| compound | space group | case | method | remark | result |
|---|---|---|---|---|---|
| amorphous phase of In-Ga-Zn-O with 5:1:6 cation stoichiometry | - | Zn atom (bonded to 5 O; to 4 O without the defect; 3.02 Å from the defect) at an O vacancy (charge +2; the missing O was bonded to 2 In and 2 Zn; nearest metals Zn at 2.0 Å, Zn at 2.4 Å, In at 2.4 Å, In at 2.7 Å and Zn at 3.0 Å) | LAK on r2SCAN geometries | such values missed their lab check; a learned potential made the glass; the sign means little, as η is near 1 | electric quadrupole interaction constant C_Q(⁶⁷Zn) -25.3 MHz |
| free-standing (110) slab of tetragonal (P42/nmc) HfO2 with 4 cation layers | - | 3.6 × 3.6 × 5.2 Å cell setting, bare surfaces, lateral lattice parameters relaxed under symmetry constraints, areas from the unrelaxed slab | one-shot HSE06 on r2SCAN+rVV10 orbitals and geometries | not checked against measurements | ΔE_bulk of the parent phase relative to the m-phase (P21/c) 155.5 meV per cation |
| alpha-quartz SiO2 | P3221 | interstitial Na, in the lowest form on its migration path | DFT-PBEsol | not checked against measurements | charge-state +1 relaxation volume, Fermi level pinned to the valence band edge 15.1 Å3; charge-state +1 relaxation volume, Fermi level pinned to the conduction band edge 27.6 Å3 |
| polar orthorhombic (Pca21) HfO2 with uncompensated vacancies on 1.56% of the O sites | - | (001) film at +2% biaxial strain, Hf32O63 cell | r2SCAN+rVV10 | - | average dynamical charge of Hf, Born (transverse) 5.16 e; average dynamical charge of O, Born (transverse) -2.62 e |